- Al2C (P63/mmc): r2SCAN meta-GGA mean density of states in a window of roughly ±0.4 eV centred on E_F 0.043 states/eV per atom
- Cs2BiF6 (Fm-3m), (111) face, 10.7 Å thin film: DFT-LDA (remark: doubtful: the average over energy may be far from the value at the Fermi level itself, and can even change the other way) mean density of states in a window of roughly ±0.2 eV centred on E_F 0.546 states/eV per atom
- Pb2CGe (R3m), (11-20) face, 4.0 Å thin film: GGA-PBEsol calculated bandgap energy 0.47 eV
- ordered Sr0.8Ca0.2S (I4/mmm): HSE06 hybrid DFT calculated bandgap energy 3.44 eV